La2Ni4CuP3 in P-4m2 by DFT-r2SCAN => (ρλ)_max (worst transport axis) 60.3 ×10⁻¹⁶ Ω m²
CuCrTiS4 in P2 by DFT-r2SCAN => V/N 17.3 Å3/atom
Cu6Al in R-3 by DFT-r2SCAN => optical absorption per unit volume of a small spherical particle in water between 400 and 700 nm 31 μm²/μm³, optical absorption per unit volume of a small spherical particle in water between 700 and 1350 nm 1.4 μm²/μm³
MnCr2Se3S in Cm by DFT-r2SCAN => electron mass 7° off the c-axis 0.47 m0, electron effective mass along b 1.8 m0, electron mass in a direction 7° away from the perpendicular to the b–c plane 5.1 m0